Computed values

crystal  symmetry  system  theory  remark  result  measured
ordered K<sub>0.25</sub>Na<sub>0.75</sub>CuS  #12  -  DFT-HSE06  -  average distance from K to its 12 nearest neighbors 3.216 Å; average distance from Na to its 12 nearest neighbors 3.093 Å  -
(001)-oriented UMn<sub>4</sub>P<sub>2</sub> surface  #136  film thickness 5.4 Å  PBEsol+SOC  doubtful  net magnetic moment μ 0.7 μB/atom  -
hexagonal InGaO<sub>3</sub>  #194  Cr<sub>Ga</sub> defect, 1 out of 6  DFT-r2SCAN  -  length of lattice vector a 3.327 Å; c-axis length 12.03 Å; average nearest-neighbor distance at the 5-coordinate dopant site 1.950 Å; relative change in mean atomic volume 0.284 %  -
(100)-oriented Ga<sub>2</sub>AlSb<sub>3</sub> surface  #36  film thickness 13.0 Å  DFT-PBEsol  -  E<sub>vac</sub> − E<sub>CBM</sub> 3.9 eV  -
CaMgP<sub>2</sub>Se<sub>6</sub>  #146  atomically thin sheet, 1L  rVV10  -  E<sub>vac</sub> − E<sub>CBM</sub> 4.3 eV  -
Pd<sub>8</sub>Si<sub>2</sub>S  #2  neutral V<sub>Pd</sub> defect (13-fold site), periodic cell with 33 atoms  DFT-r2SCAN  -  density of electronic states g(E) within roughly 0.4 eV on either side of the Fermi level 0.386 states/eV per atom  -
Mg<sub>12</sub>RhIn<sub>3</sub>  #123  -  DFT-r2SCAN  -  density of electronic states g(E) within roughly 0.4 eV on either side of the Fermi level 0.410 states/eV per atom  -
(110)-oriented inverse Heusler Mn<sub>2</sub>FeAl surface  -  film thickness 6.0 Å  DFT-r2SCAN  doubtful  work function φ 4.4 eV  -
RuO2  C2/m  (001) surface, 10.8 Å film  HSE03  -  work function φ 5.8 eV  RuO2 (P42/mnm): work function 5.1 eV
YScSe<sub>2</sub>  #123  neutral Sc<sub>Se</sub> defect (next to 4 Sc and 2 Y), supercell size: 32 atoms, reference: pure elements  DFT (LDA)  doubtful: it includes the strain energy of another functional's geometry  formation energy 5.0 eV  -
W4Mn  I4/m  (100) surface, 6.9 Å film  DFT-r2SCAN  -  net magnetic moment μ 0.6 μB/atom  -
Ta4Ni3  Cmmm  neutral Ni-on-Ta antisite (14-fold site), 28-atom cell  GAM  -  density of electronic states g(E) within roughly 0.4 eV on either side of the Fermi level 0.939 states/eV per atom  -